Calculated properties

When the (131) surface of PdAl3 [Cmcm] is calculated with PBEsol, the E$_{vac}$ − E$_F$ is 4.3 eV.
We ran r2SCAN on the (0001) surface of MoTi$_2$N$_3$ [R$\bar{3}$m, rhombohedral] and found that its E$_{vac}$ − E$_F$ is 5.8 eV.
When the (215) surface of V3Tc2 [I4/mmm] is calculated with r2SCAN, the E$_{vac}$ − E$_F$ is 4.0 eV.
When the (0001) surface of Pt$_2$Re$_2$WC$_2$ [P6$_3$/mmc, hexagonal] is calculated with r2SCAN, the E$_{vac}$ − E$_F$ is 5.6 eV.
We ran PBEsol on the (331) surface of InHfPt$_2$ [Fm$\bar{3}$m, cubic] and found that its E$_{vac}$ − E$_F$ is 4.5 eV.
When the (30$\bar{1}$) surface of Al$_7$Ti$_3$ [C2/m, monoclinic] is calculated with r2SCAN, the E$_{vac}$ − E$_F$ is 4.3 eV.
We ran r2SCAN on the (103) surface of Al$_2$OsFeTa$_2$ [P4/mmm, tetragonal] and found that its E$_{vac}$ − E$_F$ is 4.5 eV.
In experiments on Cs (bcc, Im-3m), the work function is 2.14 eV (polycrystal, photoelectric). When the (321) surface of bcc Cs is calculated with r2SCAN+rVV10, the E$_{vac}$ − E$_F$ is 2.0 eV.
In experiments on TiO (phase not stated), the work function is 4.7 eV (photoemission spectroscopy). When the (110) surface of TiO [Pm$\bar{3}$m, cubic] is calculated with r2SCAN, the E$_{vac}$ − E$_F$ is 2.6 eV.
We ran r2SCAN on the (110) surface of ZrWMo [Imma] and found that its E$_{vac}$ − E$_F$ is 3.8 eV.
We ran r2SCAN on the (110) surface of Fe$_2$Mn$_6$V$_7$ [I4/mmm, tetragonal] and found that its E$_{vac}$ − E$_F$ is 4.5 eV.
When the (0001) surface of Bi$_2$Y$_5$Te$_4$ [R$\bar{3}$m, rhombohedral] is calculated with r2SCAN+rVV10, the E$_{vac}$ − E$_F$ is 4.8 eV.
We ran r2SCAN on the (110) surface of Heusler Co2NbAl [Fm-3m] and found that its E$_{vac}$ − E$_F$ is 4.4 eV.
When the (1$\bar{1}$4) surface of W$_4$Ta$_5$C$_{10}$ [P$\bar{1}$, triclinic] is calculated with r2SCAN, the E$_{vac}$ − E$_F$ is 4.0 eV.
When the (111) surface of NiCo$_2$Nb$_2$TiSi$_3$ [Pnma, orthorhombic] (non-spin-polarized) is calculated with r2SCAN, the E$_{vac}$ − E$_F$ is 4.3 eV.
We ran r2SCAN on the (001) surface of ZrSiSb [P4/nmm, tetragonal] and found that its E$_{vac}$ − E$_F$ is 5.0 eV.
We ran r2SCAN on the (001) surface of BaNiAs2 [Cmcm] (no spin) and found that its E$_{vac}$ − E$_F$ is 3.2 eV.
When the (101) surface of In$_2$PtPdBa [P4/nmm, tetragonal] is calculated with r2SCAN, the E$_{vac}$ − E$_F$ is 2.7 eV.
We ran LDA on the (100) surface of AlRe$_5$WV$_3$ [I4/mmm, tetragonal] and found that its E$_{vac}$ − E$_F$ is 5.1 eV.
When the (010) surface of Cs$_2$B$_3$C$_{13}$ [Pmm2, orthorhombic] is calculated with r2SCAN, the E$_{vac}$ − E$_F$ is 0.5 eV.
When the (0001) surface of Ga$_3$PtNi$_2$ [P6/mmm, hexagonal] (non-spin-polarized) is calculated with r2SCAN, the E$_{vac}$ − E$_F$ is 4.4 eV.
When the (041) surface of ScNi4Si [Cmmm] (no spin) is calculated with PBEsol, the E$_{vac}$ − E$_F$ is 4.3 eV.
We ran PBEsol on the (101) surface of Ni$_6$NbZr [Cmmm, orthorhombic] (non-spin-polarized) and found that its E$_{vac}$ − E$_F$ is 4.6 eV.
We ran r2SCAN on the (10$\bar{1}$0) surface of Ti$_2$P$_3$ [P6$_3$/mmc, hexagonal] and found that its E$_{vac}$ − E$_F$ is 4.8 eV.
We ran r2SCAN on the (112) surface of Ni4Pd2In2N [P4/mmm] (no spin) and found that its E$_{vac}$ − E$_F$ is 4.8 eV.
When the (110) surface of Ta3Si2 [I-42m] is calculated with r2SCAN, the E$_{vac}$ − E$_F$ is 4.5 eV.
We ran r2SCAN+rVV10 on the (111) surface of Ru$_2$ScSb [Fm$\bar{3}$m, cubic] and found that its E$_{vac}$ − E$_F$ is 3.1 eV.
We ran r2SCAN on the (001) surface of Ir3Pt5P3 [Pmmm] and found that its E$_{vac}$ − E$_F$ is 5.6 eV.
When the (40$\bar{1}$) surface of Mo$_4$W$_5$Ta$_3$ [C2/m, monoclinic] is calculated with r2SCAN, the E$_{vac}$ − E$_F$ is 4.7 eV.
We ran r2SCAN on the (01$\bar{1}$5) surface of Tc$_2$Cr$_2$Ti$_3$ [R$\bar{3}$m, rhombohedral] and found that its E$_{vac}$ − E$_F$ is 3.7 eV.
When the (01$\bar{1}$3) surface of Au$_4$Ti$_3$N$_2$ [P$\bar{3}$m1, trigonal] is calculated with PBEsol, the E$_{vac}$ − E$_F$ is 4.3 eV.
We ran r2SCAN on the (213) surface of GaHfRh$_2$ [I4/mmm, tetragonal] and found that its E$_{vac}$ − E$_F$ is 4.3 eV.